DFT results

Within DFT-r2SCAN, triclinic SrZnSn(PO4)2 [P-1] is found to have a m_h* along a of 1.3 m_e and a hole mass m_h at 8° off the b-axis of 45 m_e.

Within DFT-r2SCAN, monoclinic AgPt2S4 [P2/m] is found to have an effective hole mass along a direction tilted 18° from the c axis of 0.40 m_e, an effective hole mass along a direction tilted 18° from the normal to the b–c plane of 1.4 m_e and an effective hole mass parallel to b of 1.6 m_e.

Within r2SCAN+rVV10, orthorhombic Ba2ZnHfSe5 [Cmc2_1] is found to have a m_h* along a of 0.80 m_e, a hole eff. mass (c direction) of 1.2 m_e and an effective hole mass parallel to b of 1.5 m_e.

Within DFT-r2SCAN, monoclinic CaAu2(SO4)4 [C2/m] is found to have an effective hole mass parallel to b of 4.6 m_e and a m* of holes at 9° from the a-axis of 45 m_e.

Within DFT-r2SCAN, BaAu2GeS4 [C2221] is found to have a hole eff. mass (c direction) of 0.43 m_e, an effective hole mass parallel to b of 0.48 m_e and a m_h* along a of 1.0 m_e.

monoclinic YScNi2Sb2 [Pm] was studied in DFT-r2SCAN, where its hole effective mass at 13° from [10−1] equals 0.37 m_e and its hole mass transverse to that direction equals 0.38 m_e.

Within r2SCAN+rVV10, triclinic C32H26N2O2S4 [P-1] is found to have a hole effective mass at 21° from [110] of 3.5 m_e and a hole effective mass at 17° from [1−10] of 4.9 m_e.

Within r2SCAN+U, MgAl2VO6 [P1] is found to have a hole effective mass at 17° from the normal to the ac plane of 8.4 m_e, a hole effective mass at 6° from [101] of 12 m_e and a hole effective mass at 16° from [11−1] of 43 m_e.

Bi4Po3S3 [R3m] was studied in r2SCAN+rVV10, where its effective hole mass parallel to the ab plane equals 0.38 m_e and its hole eff. mass (c direction) equals 2.6 m_e.

C10H12I2N2 [P-1] was studied in r2SCAN+rVV10, where its effective hole mass along a direction tilted 19° from the normal to the b–c plane equals 2.1 m_e and its hole mass m_h at 16° off the b-axis equals 23 m_e.

Within r2SCAN+rVV10, K2LaAcS4 [P2/m] is found to have a m_h* along a of 2.0 m_e, an effective hole mass parallel to b of 2.1 m_e and an effective mass of holes along c* of 4.9 m_e.

Within r2SCAN+U, Ca3V10O25 [P1] is found to have a m_h* along a of 47 m_e.

Within r2SCAN+U+rVV10, monoclinic FrTlMnCl4 [P2_1/m] is found to have an effective hole mass parallel to b of 0.91 m_e and a m_h* along a of 11 m_e.

Within DFT-r2SCAN, trigonal La6NiGe2S14 [P3] is found to have an effective hole mass parallel to the ab plane of 3.2 m_e and a hole eff. mass (c direction) of 5.2 m_e.

monoclinic Mg2PdH4 [C2/c] was studied in DFT-r2SCAN, where its effective hole mass parallel to b equals 0.66 m_e, its effective hole mass along a direction tilted 16° from the normal to the a–b plane equals 0.82 m_e and its m* of holes at 16° from the a-axis equals 1.2 m_e.

monoclinic KPb2LaBr8 [P2/m] was studied in r2SCAN+rVV10, where its effective hole mass along a direction tilted 3° from the normal to the a–b plane equals 1.0 m_e, its m* of holes at 3° from the a-axis equals 2.2 m_e and its effective hole mass parallel to b equals 7.8 m_e.